crystal  system  theory  remark  result
Ag on W's site in amorphous Ru46W28N26  mean over sites  r²SCAN  not checked against measurements; a learned potential made the glass; only 2 sites gave a value  energy of substitution with Ag and W chemical potentials taken from the bulk elements 2.09 eV
one iridium atom replacing titanium at a lattice site 4.2 Å below the terminating aluminum layer of the gamma-phase TiAl (110) surface  Miller indices refer to the four-atom cell  r²SCAN+rVV10 on rescaled rev-vdW-DF2 geometries  the same calculation in rev-vdW-DF2 missed its lab check on pure metals; the slab may have a lower magnetic state  formation energy of substitutional Ir on the Ti site (referenced to the elemental solids) -0.53 eV
Ni-substituted TiSi(210) (one Si replaced in the terminating Si/Ti plane)  axes b < c < a  BEEF-vdW on rescaled rev-vdW-DF2 geometries  the same calculation in rev-vdW-DF2 missed its lab check on pure metals  energy change on replacing one Si with Ni (solid Si and ferromagnetic solid Ni reservoirs) 1.68 eV; ΔE$_{seg}$ (this site minus the equivalent site at 5.0 Å depth) 0.77 eV
Ni-terminated δ-Ni$_2$Si(100) with Zr substituted for one first-layer Ni atom  unit cell with b < a < c  rev-vdW-DF2  this method missed its lab check on pure metals; the clean slab may be magnetic  formation energy of substitutional Zr on the Ni site, referenced to solid Zr and ferromagnetic solid Ni -0.12 eV
substitutional Sc at the Mo site 0.6 Å below the Si-terminated Mo$_3$Si(110) surface  -  BEEF-vdW on rescaled rev-vdW-DF2 geometries  the same calculation in rev-vdW-DF2 missed its lab check on pure metals  formation energy of substitutional Sc on the Mo site (referenced to the elemental solids) -1.27 eV; ΔE$_{seg}$ (this site minus the equivalent site at 4.1 Å depth) -1.26 eV
one As atom replacing an Ni atom in the topmost plane of the spin-polarized, ferromagnetic Ni(100) surface  -  r²SCAN+rVV10 on rescaled rev-vdW-DF2 geometries  the same calculation in rev-vdW-DF2 missed its lab check on pure metals  substitution energy ΔE$_{sub}$ (As source: AsH$_3$ gas minus 3/2 H$_2$, Ni sink: bulk ferromagnetic Ni) -2.51 eV; ΔE$_{seg}$ (this site minus the equivalent site at 5.2 Å depth) -1.42 eV
single substitutional Sb impurity in the surface plane of Mo(100)  -  RPBE on rescaled rev-vdW-DF2 geometries  the same calculation in rev-vdW-DF2 missed its lab check on pure metals  ΔE for host + SbH$_3$(g) → host with Sb in place of one Mo + 3/2 H$_2$(g) + Mo(s) -2.95 eV; ΔE$_{seg}$ (this site minus the equivalent site at 4.6 Å depth) -3.15 eV
substitutional Zr at the Ta site 3.3 Å below the Si-terminated TaSi$_2$(10$\bar{1}$2) surface  -  rev-vdW-DF2  this method missed its lab check on pure metals  formation energy of substitutional Zr on the Ta site (referenced to the elemental solids) -0.18 eV; ΔE$_{seg}$ (this site minus the equivalent site at 4.2 Å depth) -0.05 eV
Ir substituting for one Si atom at a depth of 4.6 Å in Si/Ti-terminated C54-TiSi$_2$(131)  cell edges a₀ < b₀ < c₀  r²SCAN+rVV10 on rescaled rev-vdW-DF2 geometries  the same calculation in rev-vdW-DF2 missed its lab check on pure metals  formation energy of substitutional Ir on the Si site (referenced to the elemental solids) 1.03 eV
Nb substituting for one Cu atom at a depth of 4.1 Å in Cu(111)  -  r²SCAN+rVV10 on rescaled rev-vdW-DF2 geometries  the same calculation in rev-vdW-DF2 missed its lab check on pure metals  formation energy of substitutional Nb on the Cu site (referenced to the elemental solids) 1.38 eV
K substituting for Ru in amorphous Ru$_{70}$Ta$_{30}$  mean value over the sites sampled  PBEsol on r²SCAN geometries  not checked against measurements; a learned potential made the glass  energy of substitution with K and Ru chemical potentials taken from the bulk elements 5.31 eV
Ag substituting for Ir in amorphous Ir$_{45}$Ta$_{55}$  mean value over the sites sampled  RPBE on r²SCAN geometries  not checked against measurements; a learned potential made the glass; only 2 sites gave a value  energy of substitution with Ag and Ir chemical potentials taken from the bulk elements 1.91 eV